Computed values

Crystal	System	Theory	Remark	Result
O vacancy with added Cl near the amorphous HfO<sub>2</sub>/amorphous InGaZnO<sub>4</sub> interface	5.7 Å into the amorphous HfO2 from interface 1	HISS	one site in one model; the passivant doesn't stay bonded at the defect; includes a wider rearrangement of the stack; its depth differs with its charge; the same calculation in HSE06 missed its lab check	trap energy E<sub>T</sub> − E<sub>V</sub> for the +3/+1 transition, with respect to the a-InGaZnO<sub>4</sub> valence band 2.12 eV
N substituting for O together with added F near the amorphous SiO<sub>2</sub>/amorphous InGaZnO<sub>4</sub> interface (structural model 2)	3.5 Å into the amorphous InGaZnO4 from interface 1	TASK	one site in one model; one charge is only metastable; includes a wider rearrangement of the stack; an unsure charge correction; the same calculation in HSE06 missed its lab check	trap energy E<sub>T</sub> − E<sub>V</sub> for the +5/+4 transition, with respect to the a-InGaZnO<sub>4</sub> valence band -1.54 eV
O vacancy with added N near the amorphous Al<sub>2</sub>O<sub>3</sub>/amorphous InGaZnO<sub>4</sub> interface	1.6 Å into the amorphous InGaZnO4 from interface 2	HSE06	one site in one model; one charge is only metastable; the glass itself may hold the carrier; includes a wider rearrangement of the stack; an unsure charge correction; this method missed its lab check	trap energy E<sub>T</sub> − E<sub>V</sub> for the +4/+3 transition, with respect to the a-InGaZnO<sub>4</sub> valence band 2.71 eV; trap energy E<sub>T</sub> − E<sub>V</sub> for the +3/+2 transition, with respect to the a-InGaZnO<sub>4</sub> valence band 3.21 eV